First-principles data

Compound	Symmetry	Theory	Result	measured
delafossite CuTaN<sub>2</sub>	R-3m	r²SCAN	calculated density 9.15 g/cm³; decomposition energy ΔE<sub>d</sub> (compound minus competing phases) 149 meV/atom; energy of cohesion 6.06 eV per atom	-
orthorhombic Nb<sub>2</sub>ON<sub>2</sub>F	Fmmm	r²SCAN	calculated density 5.06 g/cm³; decomposition energy ΔE<sub>d</sub> (compound minus competing phases) 59 meV/atom; energy of cohesion 6.34 eV per atom; electronic DOS g(E<sub>F</sub>) 0.23 per eV per atom	-
LaTe2S	Cmcm	r2SCAN+rVV10	calculated density 6.17 g/cm³; decomposition energy ΔE<sub>d</sub> (compound minus competing phases) -21 meV/atom; energy of cohesion 4.58 eV per atom; electronic DOS g(E<sub>F</sub>) 0.16 per eV per atom	-
rhombohedral CuAlTe<sub>2</sub>	R3m	r2SCAN+rVV10	calculated density 5.48 g/cm³; energy of cohesion 3.52 eV per atom	CuAlTe2 (chalcopyrite, I-42d): density = 5.5 g/cm³
orthorhombic ScAlSi	Cmcm	PBEsol	calculated density 3.25 g/cm³; decomposition energy ΔE<sub>d</sub> (compound minus competing phases) 113 meV/atom; electronic DOS g(E<sub>F</sub>) 0.38 per eV per atom	-
Sr3LaAgMn2O9	I4mm	r2SCAN+U	calculated density 6.02 g/cm³; decomposition energy ΔE<sub>d</sub> (compound minus competing phases) 61 meV/atom; electronic DOS g(E<sub>F</sub>) 0.04 per eV per atom	-
NaAg3Sc4S8	R3m	r²SCAN	calculated density 3.93 g/cm³; decomposition energy ΔE<sub>d</sub> (compound minus competing phases) 4 meV/atom; energy of cohesion 4.66 eV per atom	-
Hf2WB6	R-3m	r²SCAN	calculated density 11.85 g/cm³; decomposition energy ΔE<sub>d</sub> (compound minus competing phases) 100 meV/atom; energy of cohesion 7.16 eV per atom; electronic DOS g(E<sub>F</sub>) 0.25 per eV per atom	-
MoAlB MAB phase	Cmcm	r²SCAN	calculated density 6.41 g/cm³; decomposition energy ΔE<sub>d</sub> (compound minus competing phases) -44 meV/atom; energy of cohesion 5.62 eV per atom; electronic DOS g(E<sub>F</sub>) 0.22 per eV per atom	density = 6.373 g/cm³
monoclinic LiAlGe<sub>2</sub>Si<sub>5</sub>As<sub>2</sub>	C2/m	r²SCAN	calculated density 3.33 g/cm³; decomposition energy ΔE<sub>d</sub> (compound minus competing phases) 38 meV/atom; energy of cohesion 4.02 eV per atom	-
La2BiAl3O9	P-3c1	BEEF-vdW	calculated density 7.02 g/cm³	-
monoclinic TiV<sub>6</sub>O<sub>17</sub>	C2/m	r2SCAN+D4	calculated density 3.36 g/cm³; decomposition energy ΔE<sub>d</sub> (compound minus competing phases) 58 meV/atom	-
orthorhombic Sb<sub>2</sub>SeS<sub>2</sub>	Pnma	r2SCAN+rVV10	calculated density 4.89 g/cm³; decomposition energy ΔE<sub>d</sub> (compound minus competing phases) 2 meV/atom; energy of cohesion 3.20 eV per atom	-
Si	Imma	r²SCAN	calculated density 2.28 g/cm³; decomposition energy ΔE<sub>d</sub> (compound minus competing phases) 38 meV/atom; energy of cohesion 4.63 eV per atom	Si (diamond, Fd-3m): cohesive energy = 4.64 eV per atom (0 K); Si (α): density = 2.33 g/cm³ (298 K)
cubic HfTaC<sub>2</sub>	Fd-3m	r²SCAN	calculated density 13.58 g/cm³; decomposition energy ΔE<sub>d</sub> (compound minus competing phases) -14 meV/atom; energy of cohesion 8.32 eV per atom; electronic DOS g(E<sub>F</sub>) 0.27 per eV per atom	Ta0.5Hf0.5C (alloy, rock salt, Fm-3m): density = 13.6 g/cm³ (X-ray diffraction)
Al9PbBi2Sb7Te	R3m	r²SCAN	calculated density 5.02 g/cm³; energy of cohesion 3.21 eV per atom	-
orthorhombic ZnAlRhO<sub>4</sub>	Imma	r²SCAN	calculated density 6.03 g/cm³; decomposition energy ΔE<sub>d</sub> (compound minus competing phases) -6 meV/atom; energy of cohesion 5.15 eV per atom	-
trigonal YInN<sub>2</sub>	P3m1	r²SCAN	calculated density 6.27 g/cm³; decomposition energy ΔE<sub>d</sub> (compound minus competing phases) 103 meV/atom; energy of cohesion 4.95 eV per atom	-
tetragonal AgCuB<sub>2</sub>S<sub>4</sub>	I-4	r2SCAN+rVV10	calculated density 4.45 g/cm³; decomposition energy ΔE<sub>d</sub> (compound minus competing phases) 46 meV/atom; energy of cohesion 4.39 eV per atom	-
monoclinic SrLaTiMoO<sub>6</sub>	Pc	r2SCAN+U	calculated density 6.11 g/cm³; decomposition energy ΔE<sub>d</sub> (compound minus competing phases) 3 meV/atom	-
hexagonal ZrTi<sub>2</sub>	P6/mmm	r²SCAN	calculated density 5.27 g/cm³; decomposition energy ΔE<sub>d</sub> (compound minus competing phases) 32 meV/atom; energy of cohesion 4.97 eV per atom; electronic DOS g(E<sub>F</sub>) 0.80 per eV per atom	-
hexagonal CaAg<sub>5</sub>	P6/mmm	r²SCAN	calculated density 7.72 g/cm³; decomposition energy ΔE<sub>d</sub> (compound minus competing phases) 9 meV/atom; energy of cohesion 2.89 eV per atom; electronic DOS g(E<sub>F</sub>) 0.35 per eV per atom	-
monoclinic Pd<sub>12</sub>O<sub>6</sub>BrCl<sub>11</sub>	P2<sub>1</sub>	r²SCAN	calculated density 5.08 g/cm³; decomposition energy ΔE<sub>d</sub> (compound minus competing phases) 27 meV/atom; energy of cohesion 3.33 eV per atom	-
orthorhombic BaHo<sub>2</sub>PtO<sub>5</sub>	Pnma	r²SCAN	calculated density 9.54 g/cm³	-